First-principles data

Task: estimate the r2SCAN+rVV10 result for the band of the symmetric B-Cl stretch of Cl bonded to B (mixed with the skeletal bend at B bonded to two Cl and O; motion of the slab's own bonds; one mode per cell) at the reacting site after the step O-H* + BCl3 → O-BCl2* + HCl on (101) surface of α-cristobalite SiO2 with 4.9 Q³ silanols/nm² (cell area 1.6 nm²) (remark: not checked against measurements; the product may have lower forms; less sure, as it couples to atoms that were held).
Answer: surface-normal component of the infrared intensity per cell 36 km/mol

Q: What does HSE06 on r2SCAN+rVV10 geometries give for polar orthorhombic (Pca21) Hf0.5Zr0.5O2 with Gd on 12.5% of the cation sites and compensating vacancies on 3.12% of the O sites (-2% biaxial strain relative to the polar phase's (001) plane, lowest-energy orientation for this phase, one Hf14Zr14Gd4O62 SQS cell) (remark: not checked against measurements)?
A: The energy relative to the polar orthorhombic Pca2_1 film is -27.3 meV per formula unit.